vdW-DF3-opt2 gives Hg2Zn4S3Se3 (P3m1) (-2% uniaxial strain along [0001]) a ΔE vs. the undeformed cell of 2.760 meV atom⁻¹ and a uniaxial normal stress (compression negative) of -1.717 GPa.

PET-OMAD-S+D3(BJ) (machine-learned potential) predicts that tetragonal scheelite bismuth vanadate (under biaxial strain of -3% in the (110) plane) has a ΔE vs. the undeformed cell of 13.82 meV atom⁻¹ and an avg. in-plane stress (+ = tension) of -5.779 GPa.